First-principles data

* BiSbTe3 (space group P2/m), Rh on Bi's site, an ordered alloy, with the pure elements as reservoirs: HSE06 (remark: an unsure finite-size correction; a hybrid suits this metal reservoir poorly; not checked against measurements) formation energy with the Fermi level at midgap -0.35 eV, lowest-formation-energy charge state at midgap 0.00 e, charge-state 0 formation energy (E_F at the VB maximum) -0.35 eV